First-principles data

Ta2NbWRu2 (Cmmm), -3% uniaxial strain along [001] by PET-OMAD-S (machine-learned potential) → lowest ω_opt(Γ) (< 0 if imaginary) 102.1 cm-1
GaAl3As4 (P3m1) by DFT (r2SCAN) → lowest ω_opt(Γ) (< 0 if imaginary) 56.51 cm-1, relative permittivity ε_r (electronic contribution, averaged over directions) 8.884, n_avg (long-wavelength limit, mean over directions) 2.981 [measured: Al0.75Ga0.25As (alloy, F-43m): refractive index 3.027 (film, at 1550 nm, m-line grating coupling)]
Ti3CuAl2 (P2/m) by DFT-PBEsol → lowest ω_opt(Γ) (< 0 if imaginary) 123.3 cm-1, electron-phonon mass enhancement parameter λ 0.452, electron mean free path at 300 K 3.334 nm
Ca₂CdIn (P4/mmm, No. 123) by DFT-PBEsol → lowest ω_opt(Γ) (< 0 if imaginary) 76.52 cm-1
Ni₂CuSn (I4/mmm, No. 139), +2% biaxial strain in the (001) plane by DFT (LDA) → lowest ω_opt(Γ) (< 0 if imaginary) 154.8 cm-1
RbKSe (F-43m) by DFT (r2SCAN) → lowest ω_opt(Γ) (< 0 if imaginary) 96.36 cm-1, mean phonon thermal conductivity κ_ph at a temperature of 300 K 1.573 W m-1 K-1, average lattice thermal conductivity of the isotopically pure crystal at 300 K 1.580 W m-1 K-1
Ti₄GaSn (P6̄m2, No. 187), -4.5% biaxial strain in the (11-20) plane by DFT (r2SCAN) → lowest ω_opt(Γ) (< 0 if imaginary) 97.65 cm-1
LaGe2 (I41/amd), on the lattice of LaSi2 by MACE-MPA-0 (machine-learned potential) → lowest ω_opt(Γ) (< 0 if imaginary) -41.87 cm-1
NaCaLaBr6 (P3) by hybrid DFT (HSE06) → lowest ω_opt(Γ) (< 0 if imaginary) 50.03 cm-1
LiBC4N4 (P-43m) by r²SCAN+D3(BJ)-ATM → lowest ω_opt(Γ) (< 0 if imaginary) 64.50 cm-1, relative permittivity ε_r (electronic contribution, averaged over directions) 2.154, n_avg (long-wavelength limit, mean over directions) 1.468, birefringence Δn (n_e − n_o) 0.000
palladium monogermanide (P2₁3, No. 198), on the lattice of NiGe by DFT-PBEsol → lowest ω_opt(Γ) (< 0 if imaginary) 86.28 cm-1
bromine(III) fluoride (Cmc2₁, No. 36) by PBEsol+D3 → lowest ω_opt(Γ) (< 0 if imaginary) 46.13 cm-1